Within PET-MAD-S 1.6 (machine-learned potential), a (11-20)-oriented surface of Ca4Mg3 [R-3] (film thickness 14.9 Å) is found to have a surface formation energy of 0.6 J m⁻².
The Mo_{Ti} defect (next to 3 Ni and 11 Ti) in Ni2Ti13 [P-1] (7.69% Mo substitution) was studied in HSE06, where its DOS near E_F (about ±0.4 eV) equals 0.686 states/eV per atom.
ordered Ga0.5In0.5As [Pmc21] was studied in PBEsol, where its formation energy from the elements equals -0.2 eV/atom.
Within r²SCAN+D3(BJ), a two-dimensional crystal of Pt2Se10Sn2Ti [C2/m] (layer count 2) is found to have a ⟨d_NN⟩ of 2.557 Å, a distance between the outermost atomic planes of 9.143 Å and an average layer-to-layer distance of 5.955 Å.